Crystal, Case, Functional, Remark, Result
2×1-reconstructed silicon (001) surface passivated with hydrogen, "reaction Ga(CH3)3(g) + H* → Ga(CH3)2* + CH4(g) (exchange with a surface group; the two bonds swap partners) at a surface Si atom, A_cell = 2.36 nm²", r2SCAN+rVV10, -, "change in the cell's outward dipole (at the transition state, from the surface before the step) 0.23 e Å; Hirshfeld charge of the reacting Si atom (at the transition state) 0.01 e; Hirshfeld charge of the reacting H atom (at the transition state) 0.00 e; Hirshfeld charge of the reacting Ga atom (at the transition state) 0.36 e; Hirshfeld charge of the reacting C atom (at the transition state) -0.18 e; change in the cell's outward dipole (after the step, with any gaseous product gone, from the surface before the step) 0.18 e Å"
amorphous SiO2 with 1.4 free OH per nm², "etch step (*O)3Si(OH) + H2O(g) → (*O)2Si(OH)2 + *OH (H2O breaking the Si-O back bond, with a neighbouring group of the surface as the proton's relay), at the Si that starts bonded to O at 1.62, O at 1.64, O at 1.64 and O at 1.66 Å, whose 1.64 Å bond breaks, 1.45 nm² cell", r2SCAN+rVV10, "one patch of a glass that a learned potential made; one site of one small amorphous model; other bonds change too; the product has a lower form; the surface is metastable, as it has a lower form", "change in the cell's outward dipole (with the products adsorbed, from the surface before the step) -0.01 e Å"